At the GFN1-xTB (tight binding) level, trigonal W2Mo2Se7Te (space group P3m1) shows a computed band gap of 0.7 eV.
At the PBE level, TiSiO4 (space group F-43m) shows a mean electron effective mass of 3.75 electron masses.
In experiments on SnS2 (P-3m1), the band gap is 2.1 eV (n-type). According to HSE06@PBE, 2H-SnS2 (space group P-3m1) (-1% uniaxial strain along [11-20]) has a computed band gap of 2.0 eV.
According to PET-OMat-S (machine-learned potential), rhombohedral SnC4 (space group R3m) has an elastic constant C44 of 23.41 GPa and a Poisson's ratio (Hill average) of 0.356.
At the RPBE level, hexagonal Ti3Pd3GeSi2 (space group P-62m) shows a density of states within about 0.2 eV of the Fermi level of 0.515 states/eV per atom.
In the lab, TaB2 (P6/mmm) shows a Debye temperature of 545 K. According to r2SCAN, AlB2-type TaB2 (space group P6/mmm) has an elastic Debye temperature of 649.9 K.
At the LDA level, GaAlNP (space group Cm) shows a volume of 15 Å³ per atom.
At the PBE level, tetragonal CaBaHf2O6 (space group P4/mmm) (remark: without LO-TO splitting) shows a highest zone-center phonon frequency of 788 cm⁻¹.
According to PBEsol, tetragonal CaZn3O4 (space group I-42m) has a mean electron effective mass of 0.26 electron masses.
According to PET-OMat-S (machine-learned potential), monoclinic HfNb3N4 (space group C2/m) has a transverse speed of sound in a polycrystal of 4.077 km/s and an elastic Debye temperature of 605.9 K.
At the PBE level, orthorhombic GaAlNAs (space group Pmm2) (at the lattice parameters of GaAlNP) shows a density of states within about 0.2 eV of the Fermi level of 0.138 states/eV per atom.
At the MACE-MPA-0 (machine-learned potential) level, Li2NbSe2 (space group P-4m2) (remark: doubtful: it relaxed to a cell whose proportions differ from the given one's by over 8%) shows a volume of 21 Å³ per atom.
According to LDA, tetragonal Ti2MoW3Al10 (space group P4mm) has a density of 7.123 g/cm³, a mean distance to the nearest neighbour of 2.683 Å, a lattice constant a of 3.793 Å, a lattice constant c of 16.41 Å and a mean distance from the Mo site to its 12 nearest neighbours of 2.768 Å.
At the PBE+U level, orthorhombic K2FeAlF7 (space group Imma) shows a net magnetic moment of 0.0 μB per atom.
At the CHGNet 0.3.0+D3(BJ) (machine-learned potential) level, trigonal InAlN2 (space group P3m1) (+0.8% (0001) biaxial strain) shows a lowest optical phonon at the zone centre (negative if imaginary) of 126.5 cm⁻¹.
According to PBE, Ti3PtSi4 (space group Pm) (-1.5% biaxial strain in the (001) plane) has a density of states within about 0.2 eV of the Fermi level of 0.607 states/eV per atom, an energy relative to the unstrained cell of 3.795 meV/atom and a mean in-plane stress, positive in tension of -2.810 GPa.